r2SCAN+U gives NiVF6 (space group R-3) a volume of 12.0 Å³ per atom. DFT-PBE gives antifluorite Li2S (space group Fm-3m) a theoretical least direct gap of 4.24 eV. r2SCAN+U, fully quasi-harmonic predicts that trigonal Li2MnTeO6 (space group No. 163) has a mean linear thermal expansion at 300 K in the full quasi-harmonic approximation by r2SCAN+U of 12.9 10⁻⁶/K. DFT-PBE predicts that tetragonal potassium peroxide (space group No. 142) has a theoretical least direct gap of 2.42 eV. r2SCAN+rVV10 predicts that triclinic Cu2SnBr6 (space group No. 2) has a net moment of 0.00 μB per atom. DFT-r2SCAN predicts that HfSiS (space group P4/nmm) has a net moment of 0.00 μB per atom. DFT-r2SCAN predicts that Cu(NO3)2 (space group C2/c) has an energy of formation of -0.34 eV per atom. In the lab, Cu(NO3)2 (orthorhombic) shows a formation enthalpy of -302.9 kJ/mol, or -0.3488 eV/atom. DFT-r2SCAN gives triclinic Rb3RuO4 (space group No. 2) a volume of 19.6 Å³ per atom.